{"compound": "Os3AlSi2", "space_group": "P4/mmm", "method": "r²SCAN", "bulk modulus B [GPa]": 295}
{"compound": "La4Ru", "space_group": "I41/amd", "method": "r²SCAN", "bulk modulus B [GPa]": 31}
{"compound": "BaTa6O16", "space_group": "Amm2", "method": "r²SCAN", "ρ [g cm⁻³]": 8.14, "energy above the lowest-energy combination of other phases [meV per atom]": 7, "E_coh [eV atom⁻¹]": 7.30}
{"compound": "KYTe2", "space_group": "R-3m", "method": "derived from HSE06, and from the study of doping limits (r²SCAN+rVV10, against HSE06's band edges)", "energy difference between the n-type and p-type doping limits [eV]": 3.06}
{"compound": "NaInO2", "space_group": "R-3m", "system": "neutral oxygen vacancy", "method": "r²SCAN", "ΔM_tot per vacancy [Bohr magnetons]": 0.00}
{"compound": "AsO2", "space_group": "Pnma", "system": "scheme: MBD-FI, parts: layers", "method": "HSE06 without dispersion (on r²SCAN+D4's structures)", "HSE06 exfoliation energy without dispersion correction [meV Å⁻²]": 28.7}
{"compound": "brannerite-type MgV2O6", "system": "(001) face", "method": "r²SCAN+rVV10", "valence band maximum below the vacuum level [eV]": 7.38}
{"compound": "AgP3Se6", "space_group": "R3", "method": "r²SCAN+D4", "ρ [g cm⁻³]": 4.70}
{"compound": "SrGa4O7", "space_group": "C2/c", "method": "r²SCAN+rVV10", "bulk modulus B [GPa]": 103}
{"compound": "Sr7ZnTa32O88", "space_group": "P312", "method": "r²SCAN", "net magnetization [μB/atom]": 0.00}
{"compound": "Sb4SiSe8", "space_group": "F-43m", "system": "(110) surface", "method": "r²SCAN+rVV10", "E_surf [J/m2]": 0.28}
{"compound": "Hg4SeS3", "space_group": "Pmn21", "system": "(120) face", "method": "r²SCAN+rVV10", "remark": "perhaps lowered by a distortion", "E_surf [J/m2]": 0.28}
{"compound": "Ti5Si2C3 MAX phase", "system": "(01-18) face", "method": "r²SCAN", "E_surf [J/m2]": 2.34}
{"compound": "Pb2SbI", "space_group": "R-3m", "system": "(0001) face", "method": "r²SCAN", "valence band maximum below the vacuum level [eV]": 4.63}
{"compound": "Ti2HgN", "space_group": "P63/mmc", "system": "(10-10) surface", "method": "GGA-PBEsol", "E_surf [J/m2]": 1.77}
{"compound": "LiMgIrGa", "space_group": "F-43m", "method": "r²SCAN", "formation enthalpy [eV atom⁻¹]": -0.51}
{"compound": "Pd", "space_group": "Fm-3m", "measured": "bulk modulus = 195 GPa (corrected for zero-point effects)", "method": "r²SCAN+rVV10", "bulk modulus B [GPa]": 196}
{"compound": "NaCuTe", "space_group": "P63/mmc", "method": "r²SCAN+rVV10", "bulk modulus B [GPa]": 39}
{"compound": "V2FeSi", "space_group": "Ama2", "method": "r²SCAN", "formation enthalpy [eV atom⁻¹]": -0.41}
{"compound": "BaPt2O6", "space_group": "P-31m", "method": "r²SCAN", "largest local moment [Bohr magnetons]": 0.31, "net magnetization [T]": 0.00, "modulus of the electron spin polarization P(EF) [%]": 0.00, "energetic preference for ferromagnetism over the lowest-lying alternative ordering [meV per magnetic atom]": -6}
{"compound": "Nd3SbSe2", "space_group": "Immm", "method": "r²SCAN", "remark": "4f moments left out", "net magnetization [μB/atom]": 0.00}
{"compound": "LaFe9Ga4C", "space_group": "I4/mcm", "method": "r²SCAN", "largest local moment [Bohr magnetons]": 2.70, "net magnetization [T]": 1.18, "modulus of the electron spin polarization P(EF) [%]": 15, "energetic preference for ferromagnetism over the lowest-lying alternative ordering [meV per magnetic atom]": 24}
{"compound": "InGa2N3", "space_group": "Cmc21", "method": "r²SCANh", "formation enthalpy [eV atom⁻¹]": -0.47}
{"compound": "CuCd2GaTe4", "space_group": "I-4", "method": "r²SCAN+rVV10", "lowest E_f (antisite pair) [eV]": 0.21}